DFT results

r²SCAN predicts that Ti at the Σ13 (431)[1̄11] symmetric tilt grain boundary in fcc Cu (site of lowest segregation energy, one solute atom per 0.98 nm²) has a shortest Ti-Cu distance from the solute of 2.55 Å, a Bader charge of the Ti solute of 1.43 e, a Hirshfeld magnetic moment of the Ti solute of 0.00 μB and a Voronoi volume of the Ti solute of 14.3 Å³.